Simulation summary

| crystal | system | method | F-Ta bond distance [Å] | F–Ti bond length to the surface [Å] | height z (z = 0 at the top heavy atom of the adsorbate-free surface) [Å] |
|---|---|---|---|---|---|
| bare TiN(100) | F atom (bonded to Ta, and to Ti of the surface; one of 4 alike) of intact adsorbed TaF5, coverage 0.86 per nm² | r2SCAN+rVV10 | 1.97 | 2.18 | 2.1 |